MgHg2ZnSe4 [P-4m2] by LAK (remark: doubtful: it includes the strain energy of another functional's geometry) => energy relative to the Pmm2 order -1.229 meV/atom
Ga4SbAs3 [P-43m] by PBEsol+D3(BJ) => formation energy -0.19 eV/atom
Al3NiCoIr [P3m1] by PET-OMat-S (machine-learned potential) => formation energy -0.71 eV/atom
Al2GeSiO7 [Cm] by r2SCAN+D3(BJ)-ATM (remark: doubtful: it includes the strain energy of another functional's geometry) => formation energy -2.80 eV/atom